Calculated properties

WGeSi (space group I4mm) / vdW-DF2 (remark: doubtful: it includes the strain energy of another functional's geometry) / heat of formation: 0.43 eV/atom
Nowotny–Juza lithium zinc phosphide / PBE / harmonic average of the effective mass of holes over crystal directions: 0.229 mₑ
defect chalcopyrite mercury selenogallate (space group I-4) / LDA / harmonic average of the effective mass of holes over crystal directions: 0.200 mₑ
Ti7IrSi8 (space group Pm), +1% biaxial strain in the (001) plane, other dimensions held / PBE / DOS within ~0.4 eV of EF: 0.499 states/eV per atom